Simulation summary

monoclinic gallium oxide, hafnium–oxygen defect pair (Hf<sub>Ga</sub>–O<sub>i</sub>), charge 0, spin 1/2, on the Ga site with 6 O at a mean 2.00 Å, about C1 symmetry, nucleus: Ga with 6 O at 1.86 to 2.19 Å, 3.34 Å from the atom with the most spin
functional: DD-PBE0 on HSE06 geometries
remark: this charge is never the stable one
quadrupole coupling eQVzz/h of ⁶⁹Ga: -25.6 MHz
net spin on the atom (in its Voronoi cell): -0.002 electrons